Calculated properties

Within r2SCAN+rVV10, C$_{14}$H$_{20}$CoSi$_{2}$ (P2$_{1}$) is found to have a C$_{11}$ of 16.2 GPa, a C$_{12}$ of 8.8 GPa, a C$_{13}$ of 5.4 GPa, a C$_{22}$ of 17.2 GPa, a C$_{23}$ of 4.4 GPa and a C$_{33}$ of 24.6 GPa. Within r²SCAN, LaPt$_{6}$Ge$_{3}$Si (P$\bar{6}$m2) is found to have a C$_{11}$ of 262 GPa, a C$_{12}$ of 176 GPa, a C$_{13}$ of 138 GPa, a C$_{33}$ of 251 GPa and a C$_{44}$ of 27.1 GPa. Within r2SCAN+rVV10, C$_{6}$H$_{9}$ClCuN$_{2}$O$_{4}$ (P$\bar{1}$) is found to have a C$_{11}$ of 23.0 GPa, a C$_{12}$ of 14.7 GPa, a C$_{13}$ of 16.2 GPa, a C$_{22}$ of 84.7 GPa, a C$_{23}$ of 18.6 GPa and a C$_{33}$ of 28.7 GPa. Ag$_{6}$Au$_{2}$Sb (Immm) was studied in r²SCAN, where its C$_{11}$ equals 128 GPa, its C$_{12}$ equals 73.3 GPa, its C$_{13}$ equals 94.6 GPa, its C$_{22}$ equals 153 GPa, its C$_{23}$ equals 91.5 GPa and its C$_{33}$ equals 117 GPa.